Within DFT (r2SCAN), an O atom (bonded to 2 In, 1 Ga and 1 Zn; to 2 In and 1 Ga without the defect; 2.97 Å from the defect) at interstitial H (charge -1; as H on metal; nearest metals Ga at 1.5 Å, Zn at 2.5 Å, In at 2.6 Å, Zn at 2.9 Å and In at 3.3 Å) in amorphous InGaZnO4 (cooled at 270 K/ps) (remark: such values missed their lab check; a learned potential made the glass; usually not the lowest form at this charge) is found to have a C_Q(¹⁷O) of 2.72 MHz and a quadrupolar asymmetry parameter η_Q of 0.18.